Computed values

Compound; Space group; Method; Plasma energy ħω_p [eV]; Fermi-surface rms average of vF [×10⁵ m/s]; ρ0λ product [×10⁻¹⁶ Ω m²]; ħω_p,min [eV]; Maximum Drude plasma frequency [eV]; ρ0λ along the best axis [×10⁻¹⁶ Ω m²]
Ti5NbC5; C2/m, #12; r2SCAN; 3.26; 3.69; 18.4; 3.11; 3.48; 16.4